trigonal Hg2CdTe3 in P3m1 by MACE-MPA-0 (machine-learned potential) -> volume 37.0 Å³/atom
PbHgTe2 in R-3m, at 3 GPa by PBEsol -> volume 28.5 Å³/atom
cubic Al3GaP4 in P-43m by PBE+D3(BJ) -> volume 20.4 Å³/atom
AuScZn2 in Fm-3m by r2SCAN -> volume 16.1 Å³/atom